Ir (111) contact to 1L MoSe2 | r2SCAN+rVV10 with HSE06 band edges (remark: this method failed a lab check: a barrier's change between two contacts, against spectra) | electron barrier: 0.918 eV | hole barrier: 0.887 eV
K contact on H-terminated diamond (111) | r2SCAN with HSE06 band edges (remark: this method failed its lab check) | electron barrier: 3.15 eV | hole barrier: 2.15 eV
Hf contact on Ga2AsP (001) | r2SCAN with HSE06 band edges (remark: this method failed a lab check: a barrier's change between two contacts on one III–V crystal; this method failed a lab check: a barrier's change between two nitrides or other such compounds on Si or Ge) | electron barrier: 0.80 eV | hole barrier: 1.01 eV
LuB2 on β-Ga2O3(010) | r2SCAN with HSE06 band edges (remark: this method failed its lab check) | electron barrier: -0.03 eV | hole barrier: 4.22 eV